hydroxylated monoclinic HfO2(001), with 7.6 bridging OH per nm², then modified (OH replaced by F: 0.9 per nm²), recoil ejection of HfF from the surface, kick along the outward normal to the group HfF as a whole with ligands that it shared with its neighbours, which has 5 Hf-O and 1 F-Hf bonds to the surface and whose Hf lies 1.75 Å below the highest atom, 1.06 nm² cell at 0 K
functional: r2SCAN molecular dynamics
remark: not checked against measurements; may be off, as the trajectory didn't conserve energy well
est. post-escape outward K.E. of HfFO(OH) (recoil energy 17.99 eV): 0.82 eV

a free-standing (100) film of 7 cation layers cut from rock salt (Fm-3m) MgO, 3×3 cell, bare, doped with 1 Ba for Mg per 79 Å² cell, dopants in the second cation layer
functional: r2SCAN+rVV10
remark: not checked against measurements
average effective coordination number of Ba: 5.7
average Ba bond length: 2.398 angstrom
average Bader effective charge of Ba: 1.31 e
mean bond-vector change far from the dopant atoms: 0.01 angstrom

AlN(0001), with three F for every four top Al atoms, surface F atom (bonded to H and Al; level with the adsorbate-free surface's top heavy atom) beside intact adsorbed HF, coverage 1.00 per nm²
functional: r2SCAN on r2SCAN+rVV10 geometries
remark: the slab has an unscreened polarization field; partly dissociated, with a bond stretched by over 18%; a bond of the surface opens
ground-state q<sub>Bader</sub>(F): -0.81 e
final-state Bader charge of F, including the core-hole charge: -0.01 e

Ru(dmbd)(CO)2 adsorbed on Al/Ru-terminated RuAl(110), dmbd: 2,3-dimethylbutadiene
functional: rev-vdW-DF2
remark: this method missed its lab check
formation energy ΔE<sub>f</sub> with respect to solid ruthenium and gaseous CH<sub>4</sub>, H<sub>2</sub>O and H<sub>2</sub>: 6.33 eV

cluster of 5 Fe atoms on the bare GaN(10-10) surface, unreacted with the surface
functional: rev-vdW-DF2
remark: the same calculation in r2SCAN+rVV10 missed its lab check
flat-lying to heaped or upright conversion energy: 0.67 eV

clean Ir(111), ordered monolayer of the alkyne C10H18 (R-C≡CH → RCC* + ½ H2, R = octyl), 5.24 molecules per nm², 1 per cell
functional: rev-vdW-DF2
remark: this kind of calculation missed its lab check
monolayer thickness (top atom of the uncoated surface to top atom of the molecules, excluding H): 12.2 angstrom

wet-etch step in which H<sub>3</sub>PO<sub>4</sub> in water breaks the Si-O bond of the SiO<sub>2</sub> cluster model Si(OSiH<sub>3</sub>)(OH)<sub>2</sub>-OSiH<sub>3</sub>, no further explicit waters, etchant at 1 mol/L, associative path
functional: LC-ωPBE-D3(BJ)/SMD//B3LYP-D4
remark: this method missed its lab check; in ωB97M-V/SMD it lies below a neighboring minimum, so is no barrier from that side
Gibbs free energy of TS2 (Si–O bond cleavage) relative to the separated reactants at 25 °C: 60.9 kJ mol⁻¹

non-crystalline In-Zn oxide of metal composition In:Zn = 2:1, O atom (bonded to 3 In; 2.50 Å from the defect) at interstitial H (charge +1; as a hydroxyl; nearest metals In at 2.6 Å, In at 2.6 Å, In at 2.6 Å, In at 2.7 Å and Zn at 2.8 Å)
functional: HSE06 on r2SCAN geometries
remark: such values missed their lab check; a learned potential made the glass; includes a lasting rearrangement of the glass
C_Q(¹⁷O): 5.23 MHz